DFT results

Crystal & Case & Functional & Remark & Electronic adsorption energy ΔE$_{ads}$, exothermic negative [eV] \\
\hline
Mo(NMe2)4 adsorbed on α-cristobalite SiO2(101) with 4.9 single silanols per nm² & molecularly adsorbed at 0.61 per nm² & HSE06-D3//r²SCAN+rVV10 & the same calculation in r2SCAN+rVV10 missed its lab check & -0.98 \\
Ti(NMe2)4 adsorbed on Si(100)-(2×1), with one F on each dimer atom & molecularly adsorbed at 0.85 per nm² & ωB97M-V//r²SCAN+rVV10 & not checked against measurements; partly dissociated, with a bond stretched by over 18%; at best metastable, as a reacted form is lower in r2SCAN+rVV10 & -1.42 \\